Calculated properties

DFT (PBEsol) run on TaMnIr2 (Pmmm), -0.75% biaxial strain in the (001) plane (remark: not the ground state) finished: total magnetic moment per atom = 0.00 μ_B/atom
rev-vdW-DF2 run on AlGaTe2 (No. 129), (001)-plane biaxial strain: -1.5% (remark: doubtful: the k-mesh, or the interpolation on it, may be too coarse) finished: density of states within about 0.2 eV of the Fermi energy = 0.446 states/eV per atom
HISS run on BePbPSb (Cc), on the lattice of BeSnPSb finished: theoretical VBM–CBM gap = 0.00 eV
DFT (r2SCAN) run on As3N5 (C2/c), at 20 GPa finished: V/N = 11.3 Å³/atom
MACE-MPA-0 (machine-learned potential) run on Sc4FeCu3 (No. 47) finished: lowest optical phonon frequency at Γ (imaginary shown as negative) = 43.12 1/cm
DFT (PBEsol) run on AgKIn2O2 (Cm) finished: ΔHf = -0.91 eV/atom
DFT (r2SCAN) run on Li2V2SeTe3 (No. 156), at 4 GPa finished: shear modulus (VRH average) = 44.92 GPa, Young's modulus (Voigt–Reuss–Hill average) = 111.5 GPa, elastic modulus C11 = 140.3 GPa, elastic modulus C12 = 42.58 GPa, elastic modulus C13 = 42.81 GPa
DFT (r2SCAN) run on NaBeAs (No. 194), (10-10)-plane biaxial strain: -1% finished: strain energy = 1.376 meV atom⁻¹, mean in-plane stress (negative in compression) = -1.206 GPa